{"formula": "WMo₂TaCN₃", "sg": "P3m1", "xc": "revPBE+SOC", "remark": "doubtful: it includes the strain energy of another functional's geometry", "ΔE_mix vs. P3m1 TaMo₃CN₃ and P3m1 TaW₃CN₃ [meV per atom]": -11.75}